Simulation summary

We ran RPBE on the Cl atom adsorbed on H-terminated Co(0001) (one H per fcc hollow) (adsorbate surface density 1.19 × 10¹⁸ m⁻²) and found that its shortest bond from adsorbate Cl to surface Co is 2.44 Å. We ran r²SCAN ΔSCF on r²SCAN+rVV10 geometries on a C atom (bonded to 3 H and O) of intact adsorbed MeOH on adsorbate-free Rh(111) (adsorbed at a surface density of 1.01 × 10¹⁴ per cm²) and found that its core-level C 1s binding energy (from the Fermi level, calibrated to one measured line) is 286.17 eV. We ran CCSD(T)//ωB97X-D3(BJ) on the gas-phase ion-pair formation e⁻ + W(CO)2(NO) → W(CO)2⁺ + NO⁻ + e⁻ (remark: not checked against measurements; some of this molecule's thresholds have a large triples correction; a ground state's spin is unsure) and found that its thermochemical threshold energy at 0 K is 10.63 eV. When the reaction Si-C + HBr → Si-Br + H-C of one molecule with one Si-C bond in Si₂₈B₂₄N₅₄C₈H₁₀ model of amorphous SiBCN with 8 at.% hydrogen (one bond picked for low TS energy, initial length 1.93 Å, attacked Si coordination: 3 N + 1 C, leaving C coordination: 2 B + 2 Si (95°, 112°, 129° to the bond), values for the product) is calculated with r²SCAN+rVV10 (remark: the glass is a bond-switching model), the distance from the attacked Si to the leaving C is 3.00 Å, the distance from the attacked Si to the molecule's Br is 2.27 Å, the distance from the molecule's Br to the transferred H is 2.48 Å and the distance from the leaving C to the transferred H is 1.10 Å. We ran PW6B95-D3(BJ)//ωB97X-D3(BJ) on the gas-phase reaction WF6 + Si(OSiH3)3 → WF5 + SiF(OSiH3)3 (second reactant: a molecular model of an E′ centre, which is a threefold Si with an unpaired electron; surface modeled: silica) (remark: not checked against measurements; strong spin-orbit coupling is left out) and found that its activation enthalpy at 298 K (from separated reactants, doublet path) is -22.8 kJ/mol. We ran r²SCAN on AlAs [F-43m] (in tension along [111], other stresses relaxed) and found that its true tensile stress (at 15% tensile strain) is 14.9 GPa, its true tensile stress (at 17.5% tensile strain) is 15.1 GPa, its true tensile stress (at 18.8% tensile strain) is 14.9 GPa and its true tensile stress (at 20% tensile strain) is 14.5 GPa. We ran ωB97X-D3(BJ) on the silylation channel of the gas-phase MoO₂Cl₂ + SiH₄ reaction leading to MoO₂(SiH₃)Cl + HCl (remark: a species has a lower, rearranged form) and found that its reaction entropy at 298 K and 1 bar is 19.2 J/(mol K) and its zero-point contribution to the reaction enthalpy is -3.7 kJ/mol. We ran rev-vdW-DF2 on Ti(NH₂)Cl* → TiCl* + NH₂* on N/Ti-terminated TiN(100) (remark: this method puts whole depositions too far uphill) and found that its reaction energy (each species adsorbed separately) is 1.97 eV. We ran r²SCAN+rVV10 on the band of the antisymmetric C-H stretch of CH3 bonded to N (the higher in wavenumber of 2 such; 3 modes per cell) at the reacting site after the step N-H* + SiMe2(NMe2)2 → N-SiMe(NMe2)2* + CH4 on β-Si₃N₄(0001) covered with NH₂ (6.0 nm⁻²) and NH (6.0 nm⁻²) (cell area 1.5 nm²) (remark: such values missed their lab check in r2SCAN+rVV10; the product may have lower forms) and found that its harmonic wavenumber of the band's lowest mode is 3090 cm-1 and its harmonic wavenumber of the band's highest mode is 3102 cm-1. When La/F co-substituted rutile TiO₂ (1 Ti-site La and 1 O-site F per 8 f.u.) (lowest-energy arrangement identified, unstressed, P1, a ≤ b in the ideal rutile setting, single-domain constant-strain response at 0 K) is calculated with LDA (remark: the same calculation in r2SCAN+rVV10 missed its lab check; the rutile cell is partly reconstructed; the cell is polar, so this may be a frozen ferroelectric's response; undoped rutile TiO2 comes out much too soft), the permittivity between fields of ±1 MV/cm (along c) is 43.5, the polarization induced by 1 MV/cm (along c, in the stiffer sense) is 3.74 μC/cm², the energy density stored at 1 MV/cm (along c, in the stiffer sense) is 1.86 J/cm³, the polarization induced by 1 MV/cm (along c, in the softer sense) is 3.79 μC/cm² and the energy density stored at 1 MV/cm (along c, in the softer sense) is 1.89 J/cm³. We ran r²SCAN-D4/SMD//B3LYP-D4 on the splitting of the silicon model compound Si(SiH₃)₂(OH)-SiH₃ at the Si-Si bond by the F⁻ anion in water (with 6 extra explicit water molecules and 1 M etchant, via an associative route other than the lowest route identified) (remark: this method missed its lab check) and found that its Gibbs energy barrier at 25 °C (largest rise from the reactants or any minimum reached first) is 68.7 kJ/mol. We ran PBEsol ΔSCF on r²SCAN+rVV10 geometries on a surface C atom (bonded to 4 C; 0.5 Å below the surface's top heavy atom; one of 16 alike) of diamond(111), with one H on each top C atom and found that its core-level C 1s binding energy (from the vacuum level, calibrated to one measured line) is 288.56 eV and its core-level C 1s binding-energy shift (relative to the substrate's own line) is 0.19 eV. When Al₈Mo₃ [C2/m] (0.2 at.% excess Mo, monoclinic angle β = 101°) is calculated with PBEsol + transition-state theory with r²SCAN vibrations (remark: the same calculation in r2SCAN missed its lab check on diffusion in compounds; a lower path may exist), the Arrhenius activation energy at 300 °C of the net-transport (not tracer) diffusivity of Mo (along c) is 2.84 eV, the log10 of the net-transport (not tracer) diffusivity of Mo in cm²/s at 100 °C (along c) is -43.0, the log10 of the net-transport (not tracer) diffusivity of Mo in cm²/s at 300 °C (along c) is -29.6 and the log10 of the net-transport (not tracer) diffusivity of Mo in cm²/s at 400 °C (along c) is -25.9. We ran one-shot HSE06 on r²SCAN+rVV10 orbitals and geometries on a free-standing HfO₂ slab (parent phase: polar orthorhombic Pca21, orientation: (111), cation layers: 5) (polar axis along c, N substituted for O on the positive face and F for O on the negative face, 1 of each per 45 Å² cell) (remark: not checked against measurements; the k-mesh can miss a band edge) and found that its electron affinity (from the bulk band edge, polarization's positive face) is 1.41 eV and its electron affinity (from the bulk band edge, polarization's negative face) is 1.79 eV. When the vacancy–fluorine complex (V_O–F_O) in alpha-alumina (charge state +1) is calculated with r²SCAN, the Bader charge of Al (one atom 1.2 Å from the defect's centre) is 1.63 e, the Bader charge of Al (one atom 2.2 Å from the defect's centre) is 2.02 e, the Bader charge of O (mean over 2 atoms 2.3 Å from the defect's centre) is -1.68 e, the Bader charge of Al (mean over 2 atoms 2.6 Å from the defect's centre) is 2.51 e, the Bader charge of O (one atom 2.9 Å from the defect's centre) is -1.70 e and the Bader charge of Al (mean over 2 atoms 3.1 Å from the defect's centre) is 2.48 e. We ran r²SCAN on a Ga atom (neighbours O at 1.85, 1.86, 1.93, 2.01 and 2.18 Å; nearest metal Zn at 2.77 Å; 3.26 Å from the defect) at interstitial H (charge 0; as H on metal; nearest metals Zn at 1.8 Å, Zn at 1.8 Å, Zn at 2.8 Å, Ga at 3.1 Å and Ga at 3.1 Å) in amorphous InGaZnO4 of low density (5.53 g/cm³) (remark: a learned potential made the glass; the structure isn't a minimum in HSE06; this method's Ga and In couplings were 30 to 70% too small in two measured radicals; the isotropic part lacks core polarization; this form is never the stable one in HSE06) and found that its isotropic ⁶⁹Ga hyperfine coupling is -35.5 MHz, its principal ⁶⁹Ga hyperfine value (smallest in size) is -33.8 MHz, its principal ⁶⁹Ga hyperfine value (middle in size) is -36.0 MHz and its principal ⁶⁹Ga hyperfine value (largest in size) is -36.9 MHz. When a free-standing (011) film of 8 cation layers cut from polar orthorhombic (Pca21) ZrO2 (polar axis c, with 1 × (F⁻ added on the positive face and O replaced by F on the negative face) per 38 Å² cell) is calculated with LDA on r²SCAN+rVV10 geometries (remark: not checked against measurements; rough, as the bare film leaves this phase), the energy change from the bare film (per pair of charges put on the faces, taking up HF and giving off H2O, negative if favorable) is -1.924 eV. We ran r²SCAN+rVV10 on a surface Si atom (bonded to 4 O, and to O of the adsorbate; 1.0 Å below the adsorbate-free surface's top heavy atom) beside intact adsorbed H2O2 on surface of dried amorphous SiO₂, with exposed Si atoms under strain and 1.4 free OH per square nanometre (adsorbed at a surface density of 0.69 × 10¹⁴ per cm²) (remark: one small patch, and a learned potential made the glass; the surface is metastable, as it has a lower form) and found that its shortest bond length Si-O is 1.66 Å, its longest bond length Si-O is 1.80 Å and its bond length Si-O (to the adsorbate) is 1.82 Å. We ran ωB97X-D3(BJ) on gaseous W(O)H2 (name: dihydridooxotungsten) and found that its Hirshfeld charge on the W atom is 0.57 e, its Hirshfeld charge on the O atom is -0.30 e, its Hirshfeld charge on each H atom is -0.14 e, its Hirshfeld spin population on the W atom is 2.00, its Hirshfeld spin population on the O atom is -0.04 and its Hirshfeld spin population on each H atom is 0.02. We ran LDA on polar o-phase (Pca21) Hf₀.₅Zr₀.₅O₂ containing uncompensated O vacancies at a site concentration of 1.56% ((111) film, 0% biaxial strain, Hf₁₆Zr₁₆O₆₃ SQS cell, single domain, axis 1 = long axis, axis 3 ∥ P (fluorite reference)) (remark: not checked against measurements) and found that its elastic constant C11 is 411 GPa, its elastic constant C22 is 397 GPa, its elastic constant C33 is 367 GPa, its elastic constant C23 is 132 GPa, its elastic constant C13 is 131 GPa and its elastic constant C12 is 170 GPa. We ran ωB97M-V//ωB97X-D3(BJ) on the gas-phase dissociative ionization e⁻ + CoF → Co + F⁺ + 2 e⁻ (remark: not checked against measurements; a ground state's spin is unsure; spin-contaminated) and found that its thermochemical threshold energy at 0 K is 22.30 eV. When bis(acetylacetonato)dioxomolybdenum adsorbed on a full inhibitor layer of aniline (bound by aniline → C6H6N* + ½ H2; 2.6 per nm²) on clean molybdenum (110) surface (1.54 nm² supercell) is calculated with optB88-vdW//r²SCAN+rVV10 (remark: not checked against measurements), the molecular adsorption energy (negative if bound) is -1.34 eV. We ran r²SCAN-D4/SMD//B3LYP-D4 on Ge-Si bond oxidation by H₂O₂ + H₃O⁺ (aqueous, Ge(SiH₃)(OH)₂-SiH₃ cluster as a model for SiGe) (3 more explicit waters, c(etchant) = 1 mol/L, etchant preassembled, oxidation in multiple steps) (remark: this method missed its lab check) and found that its Gibbs energy of the reactant complex relative to the separated reactants (25 °C) is -2.3 kJ/mol, its Gibbs energy of the first intermediate relative to the separated reactants (with the bond whole, 25 °C) is 61.4 kJ/mol, its Gibbs energy of the second transition state relative to the separated reactants (Ge-Si breaks, 25 °C) is 80.1 kJ/mol, its Gibbs energy of the second intermediate relative to the separated reactants (with the bond broken and nothing in its place, 25 °C) is 13.4 kJ/mol, its Gibbs energy of the third transition state relative to the separated reactants (Ge-O forms, O-O breaks and 2 H transfers, 25 °C) is 26.7 kJ/mol and its Gibbs energy of the product complex relative to the separated reactants (25 °C) is -448.9 kJ/mol. When a free-standing (110) slab, 1.41 nm thick, of copper dialuminide (CuAl₂) [I4/mcm] (13-layer slab, Al-terminated on both sides, outermost Al–Al interlayer spacing 1.35 Å before relaxation, transport along [001] at 300 K) is calculated with RPBE on rescaled r²SCAN geometries (remark: not checked against measurements), the ballistic conductance per width is 13.6 G₀/nm, the ballistic conductance per cross-sectional area is 0.733 ×10¹⁵ S/m², the ratio to the bulk's ballistic conductance per area is 0.649 and the ratio to the bulk's conductivity (at the same constant relaxation time) is 0.487.